Simulation summary

Task: estimate the PBEsol result for orthorhombic AlGaN2 (Pmmn, No. 59).
Answer: mean atomic volume 8.9 Å3/atom

Task: estimate the LDA (VWN) result for w-BN (P6_3mc, No. 186).
Answer: theoretical E_gap 4.98 eV
In the lab, BN (h-BN, P63/mmc) shows a band gap of 6.1 eV.

Task: estimate the rev-vdW-DF2 result for trigonal SnVS2Se2 (P3m1, No. 156) (on the lattice of NbSnS2Se2).
Answer: DOS near EF (about ±0.2 eV) 0.437 states/eV per atom, electron spin polarization in an energy window around EF 80.10 % and largest local magnetic moment (spin contribution) 1.190 μ_B

Task: estimate the r2SCAN result for monoclinic Ge3Si3N8 (Pm, No. 6).
Answer: theoretical E_gap 3.81 eV